Computed values

With HSE, we obtain for Ti3Nb3Ir2 (space group Pmm2) a lowest ω_opt(Γ) (< 0 if imaginary) of 121.5 cm⁻¹.

With GGA-PBEsol, we obtain for rhombohedral Ir3Te2 (space group R32, rhombohedral) a lowest ω_opt(Γ) (< 0 if imaginary) of 84.37 cm⁻¹.

With GGA-PBEsol, we obtain for SnSi2O6 (space group C2) a lowest ω_opt(Γ) (< 0 if imaginary) of 110.1 cm⁻¹, an average electronic part of the relative permittivity of 2.828 and a mean long-wavelength refractive index of 1.681.

With MACE-MPA-0 (machine-learned potential), we obtain for Ag8Bi2Sb (space group C2/m) a lowest ω_opt(Γ) (< 0 if imaginary) of -32.41 cm⁻¹.